Computed values

Q: What does GGA-PBEsol give for an atomically thin sheet of VSn₂PtS₈ (both in-plane lattice constants changed by -0.8%)?
A: The E_vac − EF is 6.13 eV.